Calculations on a surface Mo atom (bonded to O and 10 Mo, and to C and Zn of the adsorbate; 1.0 Å below the adsorbate-free surface's top heavy atom) beside intact adsorbed ZnEt2 on O-covered Mo(110) (0.50 ML, threefold sites, 2×1) (adsorption density 0.89 nm⁻²) with r²SCAN+rVV10 (remark: at best metastable, as a reacted form is lower) yield a bond length Mo-O of 2.09 Å, a shortest bond length Mo-Mo of 2.61 Å, a longest bond length Mo-Mo of 3.33 Å, a bond length Mo-C (to the adsorbate) of 2.56 Å and a bond length Mo-Zn (to the adsorbate) of 2.83 Å.